Calculated properties

Calculations on a neutral Sc-on-Ag antisite in La2ScAg [P4mm] (32-atom cell) with BEEF-vdW yield a D(E) averaged from about 0.4 eV below to about 0.4 eV above E_F of 1.552 states/eV per atom.